Calculated properties

At the r²SCAN level, TmFe₃Si₂(201) [Pmmn] shows a surface formation energy of 2.06 J/m2.
At the r2SCAN+rVV10 level, LiScS2 [R-3m] shows an electron effective mass m* of 0.60 mₑ.
According to r²SCAN, Pᵢ in MoZn₇ [Fm3̄m] has an effective volume of one added phosphorus atom of 20.3 Å3 and a change in total magnetization of the cell upon insertion of one P atom of 0.00 μ_B.
At the r²SCAN level, Co₂Pt [I4/mmm] shows an average vacancy-set energy of 1.23 eV.
According to r²SCAN, LaMgRu [Cmce] has a theoretical band gap E_g of 0.00 eV.
At the r²SCAN level, Zr₂CuAs(012) [P2₁/m] shows a surface formation energy of 1.53 J/m2.
According to the study of adsorption in HSE06 (starting from r2SCAN's structures), Zr₅Sb₃S(112̄2) [P6₃/mcm] has a HSE06-calculated hydrogen adsorption energy ΔE_H of -1.00 eV, a HSE06-calculated nitrogen adsorption energy ΔE_N of -2.12 eV and a HSE06 adsorption energy difference ΔE_H* − ΔE_N* of 1.12 eV.
At the r2SCAN+U level, Sr15ZnCo8Nb8O48 [P1] shows a density ρ of 5.98 g/cm3 and an energy relative to competing phases of 34 meV/atom.
According to r²SCAN, Y₅NiS₄ [I4/m] has a magnetic moment per atom of 0.00 μ_B/atom.
At the GW (G0W0@HSE06) level, Ag₂HgSiSe₄ [I4̄2m] (start: HSE06) shows a theoretical band gap E_g of 1.21 eV.
At the G0W0@r2SCAN level, LiBiO₃ [Pccn] (start: r²SCAN) shows a lowest direct r2SCAN+G0W0 bandgap of 1.72 eV and a direct QP gap minus fundamental QP gap (G_0W_0 from r2SCAN) of 0.02 eV. Measurements on LiBiO3 (Pccn) find an optical gap of 1.8 eV (diffuse reflectance).
At the HSE level, CaBi₂O₄ [C2/c] shows a theoretical min. direct gap of 3.93 eV, a theoretical band gap including spin-orbit coupling of 3.76 eV, a density ρ of 6.78 g/cm3 and an energy relative to competing phases of -23 meV/atom.